Simulation summary

At the GGA-PBEsol level, WMoN2 [P63/mmc] (+3% uniaxial strain along [1-100]) shows a mean strain normal to the load axis of -0.751 %.